Formula & Symmetry & System & Theory & Remark & Result \\
\hline
C$_{6}$H$_{8}$Al$_{2}$O$_{4}$ & #2 & +2% [001] uniaxial strain, lateral dimensions fixed & rMS-RPBEl & - & hole effective mass (harmonic mean over directions) 1.306 m_e \\
vacancy-ordered double perovskite rubidium hexachlorostannate & - & - & WC & doubtful & hole effective mass (harmonic mean over directions) 1.345 m_e \\
Pb$_{2}$Zn$_{3}$S$_{5}$ & #160 & pressure: 3 GPa & r2SCAN & - & hole effective mass (harmonic mean over directions) 0.595 m_e \\
CsInSe$_{2}$ & #15 & - & r2SCAN & - & hole effective mass (harmonic mean over directions) 1.333 m_e; Hill-averaged shear modulus G$_{H}$ 5.45 GPa; E$_{VRH}$ 14.19 GPa; ν (Hill average) 0.302; aggregate compressional wave velocity V$_{P}$ 2.096 km s⁻¹ \\
ordered Hf$_{0.25}$Zr$_{0.75}$Se$_{2}$ & #115 & - & PBEsol & doubtful: the gap is so narrow that the bands may be inverted & hole effective mass (harmonic mean over directions) 0.236 m_e \\
TaNO & C2/m & +2.25% shear strain between [100] and [010] & TASK & doubtful & hole effective mass (harmonic mean over directions) 1.175 m_e \\
Ge$_{4}$SSe$_{2}$Te & #99 & - & mTASK & doubtful: the gap is so narrow that the bands may be inverted & hole effective mass (harmonic mean over directions) 0.054 m_e \\
BeCdHgTe$_{3}$ & #8 & - & GLLB-SC & - & hole effective mass (harmonic mean over directions) 0.211 m_e \\